First-principles data

crystal  symmetry  system  theory  remark  result
Ti₆TaSiC₄  P6̄m2, #187  substitutional Nb impurity at the Ta site (NbTa), 1-in-4 replacement  PET-OMAD-S (machine-learned potential)  -  ΔE_sub 0.07 eV
ordered Sn₀.₁Ge₀.₃Si₀.₆  Cm, #8  neutral missing Si atom (VSi) (site 6 of 6), 30-atom supercell, referenced to the pure elements  PBEsol  doubtful  formation energy E_f 2.45 eV
SrGaAlSe₄  P4/nbm, #125  (1 0 0)-oriented surface, slab thickness = 15.3 Å  PBEsol  -  ionization potential 6.04 eV
ZrV₂Te₆  C2/m, #12  sheet, 2-layer slab  r2SCAN+D3(BJ)  -  average nearest-neighbor distance ⟨dNN⟩ 2.731 angstrom; vertical distance between the top and bottom atoms 10.36 angstrom; mean interlayer distance 6.727 angstrom
Ag₃Al  C2/c, #15  neutral Al antisite on the Ag site (AlAg) (next to 9 Ag and 3 Al), calculated in a cell of 32 atoms  r2SCAN+D4  -  D(E) averaged from about 0.4 eV below to about 0.4 eV above EF 0.255 states/eV per atom
Pd₄Au₃In₂  C2/m, #12  (0 0 1)-oriented surface, slab thickness = 8.3 Å  r2SCAN  -  surface energy σ 1.25 J/m2
TiIrGe  Pnma, #62  (0 0 1)-oriented surface, slab thickness = 7.3 Å  r2SCAN  -  average nearest-neighbor distance ⟨dNN⟩ 2.519 angstrom; film thickness measured between the outermost atomic centers 6.124 angstrom; shortest interatomic distance d_min 2.396 angstrom
HfRhAs  -  (10-10) film, roughly 11 angstroms thick, using the ordered phase's crystallographic axes  rev-vdW-DF2  -  D(E) averaged from about 0.2 eV below to about 0.2 eV above EF 0.655 states/eV per atom